Simulation summary

lone Pd adatom at a step of Nb(110) whose edge runs along a close-packed row
functional: GGA-PBEsol
first-neighbor distance to Nb at the foot of the step: 2.54 Å
Bader charge at the step's foot: -0.85 e
absolute value of the Hirshfeld magnetic moment at the step's foot: 0.00 Bohr magnetons